Task: estimate the DFT (PBEsol) result for a random distribution of Ru on the Zr sublattice of cubic zirconium mononitride (ZrN) in Fm3̄m (defect-to-lattice-site ratio 12.0:100, corresponding to 24% of the zirconium positions).
Answer: root mean square deviation (RMSD) of atomic positions from the lattice sites 0.19 Å and largest principal lattice strain in any cell vs. the perfect crystal at the same volume (±2 points) 1.3 %

Q: What does hybrid DFT (HSE06) give for the zirconium-nitrogen pair (Zr_La–N_O) in hexagonal lanthanum(III) oxide in P3̄m1 (charge +3, spin 1/2, on the O site with 4 La at a mean 2.39 Å, about C1 symmetry, nucleus: O with 1 N at 1.36 Å and 5 La at 2.61 to 2.94 Å, 1.36 Å from the atom with the most spin)?
A: The ¹⁷O principal hyperfine coupling constant (smallest in magnitude) is 14.2 MHz, the intermediate-magnitude principal value of the ¹⁷O hyperfine tensor is 17.9 MHz, the oxygen-17 hyperfine interaction tensor eigenvalue farthest from zero is -103 MHz and the core spin-polarisation contribution to A_iso(¹⁷O) is 32.3 MHz.

Task: estimate the transition-state theory on r2SCAN+rVV10 result for the reaction O-GaMe2* + H2O → O-GaMe(OH)* + CH4 (co-reactant's ligand exchange; following O-H* + GaMe3 → O-GaMe2* + CH4; the grafted Ga is bonded to one O and one OH of the surface) on hydroxylated α-Al2O3(0001), with 15.3 bridging OH per nm² (1.37 nm² cell) (remark: this method missed its lab check on barriers).
Answer: log10 of the pseudo-first-order rate constant (s⁻¹) for reaction of a free site with the gas at 1 Torr and 100 °C -2.3, log10 of the pseudo-first-order rate constant (s⁻¹) for reaction of a free site with the gas at 1 Torr and 200 °C -1.3, log10 of the pseudo-first-order rate constant (s⁻¹) for reaction of a free site with the gas at 1 Torr and 300 °C -0.7, log10 of the pseudo-first-order rate constant (s⁻¹) for reaction of a free site with the gas at 1 Torr and 400 °C -0.2, base-10 logarithm of the forward reaction rate constant (s⁻¹) from the adsorbed complex at 100 °C -0.9 and base-10 logarithm of the forward reaction rate constant (s⁻¹) from the adsorbed complex at 200 °C 2.1

Q: What does DFT (r2SCAN) give for PtAl2 in Fm-3m (fluorite-type structure, in tension along [211], other stresses relaxed)?
A: The [011̄] lateral strain at a longitudinal tensile strain of 1% is -0.4 %, the [011̄] lateral strain at a longitudinal tensile strain of 2.5% is -1.1 %, the [011̄] lateral strain at a longitudinal tensile strain of 5% is -2.5 % and the [011̄] lateral strain at a longitudinal tensile strain of 6.2% is -3.8 %.

Q: What does G0W0@ωB97X-D3(BJ)//ωB97X-D3(BJ) give for gaseous Ge(NMe2) (name: (dimethylamido)germanium) (remark: not checked against measurements)?
A: The BE of occupied level 13 (levels counted from the highest, degeneracies grouped) is 23.1 eV and the BE of occupied level 14 (levels counted from the highest, degeneracies grouped) is 27.8 eV.

Q: What does PBEsol on r2SCAN+rVV10 geometries give for a ferroelectric Pca2_1 HfO₂(001) film sandwiched between Ti-terminated TiN(111) electrodes under short-circuit conditions (8 cation monolayers, rocksalt TiN epitaxially strained to the ferroelectric, atomically sharp interfaces, monodomain, P referenced to the Fm-3m fluorite phase) (remark: the same calculation in r2SCAN+rVV10 missed its lab check; includes any change in the interface's bonding)?
A: The change in electron Schottky barrier height on polarization reversal (P away from minus toward the electrode) is -0.14 eV.

Task: estimate the DFT (LDA) result for anatase TiO₂:Nd,F (1 Nd replacing Ti, 1 F replacing O, 16-formula-unit cell) (space group P1, lowest-energy configuration sampled, fully relaxed at zero pressure, a ≤ b in the parent anatase frame, single domain, strain held fixed, 0 K) (remark: the same calculation in r2SCAN+rVV10 missed its lab check; the cell is polar, so this may be a frozen ferroelectric's response).
Answer: smallest principal component of the static permittivity tensor 26.0, intermediate principal static dielectric constant 42.0 and static relative permittivity ε_r (maximum principal value) 71.5

Q: What does DFT (r2SCAN) give for vacant Ga site near the interface of pseudomorphic Al₀.₅Ga₀.₅N on GaN(0001) (1.0 Å into the GaN from interface 1 (Ga-face (0001) GaN against Al₀.₅Ga₀.₅N), site bonded to 4 N) (remark: one site in one model; the defect moves or rebonds away from this site; includes a wider rearrangement of the stack; the same calculation in HSE06 missed its lab check)?
A: The trap energy E_T − E_V for the +3/0 transition, with respect to the GaN valence band is 0.06 eV.

Task: estimate the DFT (PBEsol) result for Pca2₁ ZrO₂ with Y on 12.5% and W on 6.25% of the cation sites (stress-free, one Zr₂₆Y₄W₂O₆₄ SQS, homogeneous ferroelectric reversal along the tetragonal-mediated path) (remark: not checked against measurements; the tetragonal structure is distorted).
Answer: polarization switching barrier 20.2 meV per formula unit, energy of the switched state relative to the initial state, with the dopant sites unchanged -0.8 meV per formula unit and switched charge density along c divided by two (P_s) 49.7 μC/cm²

Task: estimate the r2SCAN+rVV10 result for layered hexagonal (held flat) ZnO with Mn on 16.7% of the cation sites (stress-free, one quasi-random Zn40Mn8O48 cell).
Answer: average Bader charge of Zn 1.30 e, average Bader charge of Mn 1.47 e and average Bader charge of O -1.33 e

Q: What does rev-vdW-DF2 give for PO* dissociation to O* and P* on the Pt(111) surface (remark: not checked against measurements)?
A: The energy of reaction with all species adsorbed separately is 1.03 eV.

Task: estimate the r2SCAN+rVV10 result for the reaction Se-Se + HCl → Se-Cl + H-Se of one molecule with one Se-Se bond in amorphous As2Se3 (at one 2.36 Å bond picked for a low transition state, with the attacked Se bonded to 1 Se and 1 As, and the leaving Se to 1 Se and 1 As at an angle of 99° to the bond, in the product) (remark: a learned potential made the glass).
Answer: attacked selenium to leaving selenium distance 3.19 Å, internuclear distance r between the attacked selenium and the chlorine of the attacking molecule 2.23 Å, distance between the attacking molecule's chlorine and the transferring hydrogen 2.56 Å and internuclear distance r from the migrating H to the leaving-group Se 1.47 Å

Q: What does ωB97X-D3(BJ) give for the protonolysis reaction GeCl(OCH₃)₃(g) + CH₃OH(g) → Ge(OCH₃)₄(g) + HCl(g)?
A: The ΔS of reaction at 1 bar and 298 K is -18.0 J/(mol K) and the ΣZPE(products) − ΣZPE(reactants) is -10.4 kJ mol⁻¹.

Q: What does PBE0-D3(BJ) on r2SCAN+rVV10 geometries give for the reaction La-O + CH3OH → La-OCH3 + H-O of one molecule with one La-O bond in a-LaAlO₃ (single 2.79 Å bond chosen for low E_TS, 6 O around the attacked La and 4 La around the leaving O, whose other bonds make 87°, 127° and 130° with this one) (remark: a learned potential made the glass)?
A: The calculated Γ-point band gap of the cell before the molecule is introduced is 6.04 eV.

Task: estimate the HISS result for Zn interstitial near the amorphous HfO₂/amorphous In₃GaZn₂O₈ interface (0.2 Å into the amorphous HfO2 from interface 2, bonded to 4 O at charge +2, Fermi level at the VBM of amorphous In3GaZn2O8, against hcp Zn) (remark: one site in one model; a hybrid's energy for a metal is a doubtful reference; not checked against measurements).
Answer: E_f (q = +2) -5.53 eV

Task: estimate the r2SCAN+rVV10 on rev-vdW-DF2 geometries result for an ordered monolayer of the alcohol C8H18O (R-OH → RO* + ½ H2, R = octyl) on unfunctionalized TiN(100) (Γ = 3.74 molecules nm⁻², 1/cell) (remark: not checked against measurements).
Answer: reaction energy per molecule relative to the uncoated surface and gas-phase molecules (negative = favorable) -2.10 eV and work function of the bare surface 2.79 eV